DFT results

| Crystal | Symmetry | System | Theory | Result | observed |
|---|---|---|---|---|---|
| YKSiSe₄ | P2₁ | H interstitial | the study of a defect (r²SCAN+rVV10, against HSE06's band edges) | ΔHf of the defect at EF = E_VBM + Eg/2 in its most favorable growth limit 1.82 eV; H⁺ interstitial formation energy at the valence band edge 0.27 eV | - |
| Rb₂Li₃InS₄ (rubidium lithium indium sulfide) | Ibam | - | r2SCAN | density 3.07 g/cm^3; energy above the convex hull of competing phases -27 meV/atom; cohesive energy (E_coh) 3.43 eV per atom | - |
| FeRuP (iron ruthenium phosphide) | Pnma | - | r2SCAN | volume per atom 11.8 Å³ per atom | - |
| LaZrGe (lanthanum zirconium germanide) | I4/mmm | - | r2SCAN | maximum local moment m_max 0.55 μB; μ0M 0.24 T; unsigned degree of spin polarisation at EF 17 %; min(E_non-FM) − EFM 17 meV per magnetic atom | - |
| BN: monolayer hexagonal BN with 3 C added and 1 N removed, structure 89190d | - | - | PBEsol | E_rel (start = 0) 1.45 eV | - |
| cubic trihafnium tetranitride | I4̄3d | - | r2SCAN | density 13.02 g/cm^3; energy above the convex hull of competing phases 87 meV/atom; cohesive energy (E_coh) 7.25 eV per atom | density = 13.06 g/cm³ (cubic (c-Hf3N4)) |
| (202̄1) H-phase AlTi₂N surface | - | - | r2SCAN | surface formation energy 2.33 J m⁻² | - |
| titanium diphosphide (TiP₂) | Cmc2₁ | - | r2SCAN | formation energy -0.77 eV per atom | - |
| Be₂CsBS₄ | Ima2 | - | r²SCAN+rVV10 | formation energy -1.06 eV per atom | - |
| PdPt4Si | I4/mcm | (001) surface, another cut | r2SCAN | surface formation energy 1.58 J m⁻² | - |
| KNa₃Ba₂O₄ (potassium sodium barium oxide) | Cmme | - | r2SCAN | calculated minimum direct energy gap 2.78 eV | - |
| Co23B6 | Fm-3m | (111) surface | RPBE | adsorption energy of atomic nitrogen at the GGA-RPBE level -0.80 eV; adsorption energy of atomic oxygen at the GGA-RPBE level -0.26 eV; nitrogen adsorption energy minus oxygen adsorption energy calculated with the RPBE functional -0.53 eV | - |
| CuLa₃GeS₇ | P6₃ | - | HSE06 | calculated band-gap energy 2.70 eV | band gap = 2.57 eV (hexagonal, approximate value) |
| InZnIO₆ | P321 | - | HSE06 | calculated band-gap energy 2.99 eV | - |
| Y₂MgGa₂ intermetallic | P4/mbm | - | r2SCAN | density 4.86 g/cm^3; energy above the convex hull of competing phases 18 meV/atom; cohesive energy (E_coh) 3.76 eV per atom; electronic DOS g(EF) 0.58 per eV per atom | - |
| ZnTh2N2 | I4/mmm | - | r2SCAN | density 8.71 g/cm^3; energy above the convex hull of competing phases 76 meV/atom; cohesive energy (E_coh) 5.93 eV per atom; electronic DOS g(EF) 0.26 per eV per atom | - |
| calcium indium oxide (CaIn₂O₄) | Fd3̄m | H interstitial | DD-RSH-CAM | defect acceptor level above the VBM (DD-RSH-CAM) 4.94 eV | - |
| Ba3ScTe5 | P63/mcm | (10-10) surface | r²SCAN+rVV10 | workfunction 2.47 eV | - |
| BaSn intermetallic | Cmcm | - | r2SCAN | density 5.32 g/cm^3; energy above the convex hull of competing phases -60 meV/atom; cohesive energy (E_coh) 3.50 eV per atom; electronic DOS g(EF) 0.25 per eV per atom | - |
| Sc₃Ir intermetallic | Pm3̄m | - | PBE | density 6.90 g/cm^3; energy above the convex hull of competing phases 266 meV/atom; cohesive energy (E_coh) 5.30 eV per atom; electronic DOS g(EF) 1.57 per eV per atom | - |
| HgZn₂F₆ (mercury zinc fluoride) | Pbcn | - | r²SCAN+rVV10 | magnetic moment 0.00 μB/atom | - |
| Rb₂Yb₅Si₁₂ (rubidium ytterbium silicide) | P4̄m2 | (001) slab | r²SCAN+rVV10 | workfunction 2.14 eV | - |
| ZnSnV₂O₈ (zinc tin vanadium oxide) | C2/m | - | r2SCAN | magnetic moment 0.00 μB/atom | - |
| RhPdGe₂ (rhodium palladium germanide) | P2₁/c | (100) slab | RPBE | adsorption energy of atomic hydrogen at the GGA-RPBE level -0.03 eV; adsorption energy of CO calculated with the RPBE functional -0.28 eV; relative adsorption energy Ead(H) − Ead(CO) at the RPBE level 0.24 eV | - |